MoF<sub>6</sub> on CH<sub>3</sub>-covered, Si-terminated Mo<sub>3</sub>Si(110) (CH<sub>3</sub> coverage 5.9 nm⁻²), 1.35 nm² surface supercell by rev-vdW-DF2 (remark: this method missed its lab check on clean surfaces; the layer rearranges into a higher form than its reference, and a lower one may exist) → adsorption energy (negative if bound) -1.60 eV, change in adsorption energy from the clean surface (positive if weaker) 0.37 eV
amorphous In-Zn oxide (In:Zn = 1:5), O atom (neighbours Zn at 1.88 Å (which has 4 O), Zn at 1.93 Å (4 O), In at 2.07 Å (5 O); 3.32 Å from the defect) at an O vacancy (charge 0; the missing O was bonded to 3 In; nearest metals In at 1.8 Å, In at 1.9 Å, In at 2.3 Å, Zn at 3.1 Å and Zn at 3.2 Å), 1 eV broadening, energy scale calibrated to ZnO's measured peak by LAK with a full core hole on r2SCAN geometries (remark: such values missed their lab check; a learned potential made the glass) → onset of the O K-edge absorption (where the cross-section reaches 0.25 Mb) 530.36 eV, centroid of the O K-edge absorption (over 528 to 548 eV) 538.65 eV, peak energy of the O K-edge absorption (1st of 5 peaks) 531.0 eV, peak energy of the O K-edge absorption (2nd of 5 peaks) 533.7 eV, peak energy of the O K-edge absorption (3rd of 5 peaks) 536.5 eV, peak energy of the O K-edge absorption (4th of 5 peaks) 541.7 eV
hydrogen-terminated germanium (111) with one Ge-H bond per top-layer atom, etch step F2(g) → F (on a further Ge) + F (on the site's own Ge), with the surface's Ge-Ge and Ge-Ge (the named bond) parted, and Ge-H formed (the first reaction of F2 near the Ge-Ge back bond of (*Ge)3GeH), 1.25 nm² supercell by rev-vdW-DF2//r2SCAN+rVV10 (remark: not checked against measurements) → reaction energy (from the separated reactants to the product) -4.23 eV
reaction Si2H6* → 2 SiH3* on Co/Si-terminated CoSi(100) precovered with 1.9 (Cp) per nm², 1.56 nm² surface supercell by harmonic transition-state theory on rev-vdW-DF2 (remark: this method missed its lab check on clean surfaces' barriers; it may split as it lands) → log10 of the forward rate constant in s⁻¹ (200 °C) 6.8, log10 of the forward rate constant in s⁻¹ (300 °C) 7.8, log10 of the forward rate constant in s⁻¹ (400 °C) 8.5
gas-phase ion-pair formation e⁻ + Te(NMe2)(OH) → Te(OH)⁻ + NMe2⁺ (rearranged) + e⁻ by CCSD(T)//ωB97X-D3(BJ) (remark: not checked against measurements) → thermochemical threshold energy at 0 K 5.97 eV
surface step AlH(CH<sub>3</sub>)<sub>2</sub>Cl* + NiCl* → AlH(CH<sub>3</sub>)Cl* + Ni(CH<sub>3</sub>)Cl* on the aluminum-terminated (100) face of NiAl by harmonic transition-state theory on r2SCAN+rVV10//rev-vdW-DF2 (remark: the same calculation in rev-vdW-DF2 missed its lab check on barriers; a bond is so stretched that an adsorbate may be little more than its pieces) → log10 of the forward rate constant in s⁻¹ (200 °C, per site at unit coverages) 7.8, log10 of the forward rate constant in s⁻¹ (300 °C, per site at unit coverages) 8.7, log10 of the forward rate constant in s⁻¹ (400 °C, per site at unit coverages) 9.3
oxidation of the Si-Si linkage in SiH<sub>2</sub>F-SiH<sub>3</sub> (a molecular model of silicon) in aqueous media with H<sub>2</sub>SO<sub>5</sub> as the oxidant, +3 explicit H2O, [preassociated etchant] = 1 M, stepwise oxidation by ωB97M-V/SMD//B3LYP-D4 (remark: this method missed its lab check) → electronic energy of the reactant complex relative to the separated reactants -26.4 kJ/mol, electronic energy of the first transition state relative to the separated reactants (Si-O forms and H transfer) 25.5 kJ/mol, electronic energy of the intermediate relative to the separated reactants (adduct) 13.2 kJ/mol, electronic energy of the second transition state relative to the separated reactants (Si-O forms, Si-Si breaks, O-O breaks and 2 H transfers) 48.5 kJ/mol, electronic energy of the product complex relative to the separated reactants -572.1 kJ/mol
IrO2 [P42/mnm], B trapped at a vacancy of Ir by r2SCAN (remark: not checked against measurements) → log10 of the vacancies per host atom needed to trap half of the B (100 °C) -65.3, log10 of the vacancies per host atom needed to trap half of the B (400 °C) -36.5, log10 of the vacancies per host atom needed to trap half of the B (800 °C) -23.2
Al(CH<sub>3</sub>)<sub>3</sub> adsorbed on F-precovered (13.0 nm⁻²) Al-terminated RuAl(100), 1.07 nm² surface supercell by r2SCAN+rVV10//rev-vdW-DF2 (remark: the same calculation in rev-vdW-DF2 missed its lab check on clean surfaces; the surface itself rearranges; the layer rearranges into a higher form than its reference, and a lower one may exist) → adsorption energy (negative if bound) -1.34 eV
antiferrodistortive SrTiO<sub>3</sub>, Ru incorporated on the Ti sublattice, total magnetic moment 3 μB for q = +1 and 2 μB for q = 0 by DD-r2SCAN (remark: depends on the cell's size; may include a distortion of the host itself) → transition level above valence band (+1/0) 2.16 eV, transition level below conduction band (+1/0) 1.59 eV
Hf–N bond cleavage in Hf(OH)<sub>3</sub>-NHHf(OH)<sub>3</sub> (a cluster model of an oxidized hafnium nitride surface) by H<sub>3</sub>PO<sub>4</sub> in aqueous solution, 3 added explicit waters, c(etchant) = 1 mol/L, via initial addition of the new group to the metal by ωB97M-V/SMD//B3LYP-D4 (remark: this method missed its lab check; includes the metal's uptake of water; the metal may hold too few waters; forms with a further bridge, which can be much lower, were left out) → electronic energy of the reactant complex relative to the separated reactants -264.9 kJ/mol, electronic energy of the first transition state relative to the separated reactants (Hf-O forms) -246.8 kJ/mol, electronic energy of the first intermediate relative to the separated reactants (with the bond whole and a new group other than water on the metal) -306.8 kJ/mol, electronic energy of the second transition state relative to the separated reactants (Hf-O forms) -292.1 kJ/mol, electronic energy of the second intermediate relative to the separated reactants (with the bond whole and a new group other than water on the metal) -325.3 kJ/mol
C on Ga's site near the interface of Al2O3 on GaN(0001), 1.3 Å into the GaN from interface 1, the Ga face, (0001), of GaN against Al2O3 by HSE06 (remark: one site in one model; one charge is only metastable; this method missed its lab check) → transition level above valence band of GaN (0/-1) 3.54 eV
free-standing (100) slab of antipolar orthorhombic (Pbca) HfO<sub>2</sub> with 6 cation layers, O exchanged for NH on both surfaces at 2 per 26 Å² each, indexed to lattice parameters 10.0, 5.2 and 5.0 Å by r2SCAN+rVV10 (remark: not checked against measurements; the bare film is only metastable) → energy change from the bare film (per O replaced by NH, taking up NH3 and giving off H2O, negative if favorable) 0.892 eV
ferroelectric LiNbO<sub>3</sub> [R3c], vanadium incorporated on the Nb sublattice by HSE06 (remark: less sure for a partly filled d or f shell; a charge may not be stable; the carriers may be the host's own; the host's gap is unsure; this method missed its lab check) → transition level above valence band (+4/+3) 1.29 eV, transition level below conduction band (+4/+3) 3.84 eV, transition level above valence band (+3/+2) 1.29 eV, transition level below conduction band (+3/+2) 3.84 eV
wurtzite AlN [P63mc], Ca on Al's site next to Ca on Al's site, charge +1, spin 3/2, about C1 symmetry, nucleus: N with 2 Al at 1.85 to 1.86 Å and 2 Ca at 2.22 to 2.28 Å, with the most spin by r2SCAN on HSE06 geometries (remark: the ground state is unsure) → quadrupole coupling eQVzz/h of ¹⁴N 5.70 MHz, net spin on the atom (in its Voronoi cell) 0.746 electrons
Pd<sub>2</sub>Si [P-62m], vacancy-mediated In diffusion, substituting for Pd, as a complex with a vacant Pd site by r2SCAN (remark: this method missed its lab check) → activation energy of diffusion at a fixed vacancy concentration 1.01 eV